DFT results

Cs2SrPu3O12 (R-3m) by DFT-HSE06 → calculated Eg (direct) 2.73 eV
TaPaCaS6 (P-31c, trigonal) by r2SCAN+rVV10 → calculated Eg (direct) 1.76 eV, calculated Eg (with SOC) 1.65 eV
HgCs4P2S8 (P-1, triclinic) by DFT-HSE06 → calculated Eg (direct) 3.30 eV, calculated Eg (with SOC) 3.26 eV, calculated min. direct gap (incl. SOC) 3.26 eV
CsHPO3F (P-1, triclinic) by DFT-HSE06 → calculated Eg (direct) 7.16 eV, calculated Eg (with SOC) 7.16 eV
TlRbGeSeS2 (C2/m, monoclinic) by DFT-HSE06 → calculated Eg (direct) 2.68 eV, calculated Eg (with SOC) 2.25 eV, calculated min. direct gap (incl. SOC) 2.58 eV
C14H18F6N2O2 (P-1, triclinic) by DFT-HSE06 → calculated Eg (direct) 5.69 eV, calculated Eg (with SOC) 5.63 eV
Li4MnHfO6 (C2) by DFT-HSE06 → calculated Eg (direct) 4.32 eV, calculated Eg (with SOC) 4.02 eV
marinite Li2FeS2O8 by DFT-HSE06 → calculated Eg (direct) 4.22 eV
Mg3Cd2O6H2 (P-3m1, trigonal) by DFT-HSE06 → calculated Eg (direct) 3.49 eV, calculated Eg (with SOC) 3.49 eV
RbLaMo2O8 (P4/nnc) by DFT-HSE06 → calculated Eg (direct) 5.31 eV, calculated Eg (with SOC) 5.31 eV
Ba2SiSe4 (Ama2, orthorhombic) by DFT-HSE06 → calculated Eg (direct) 3.54 eV, calculated Eg (with SOC) 3.40 eV
Sr4Al6CrO16 (I-4m2) by DFT-HSE06 → calculated Eg (direct) 4.07 eV, calculated Eg (with SOC) 4.07 eV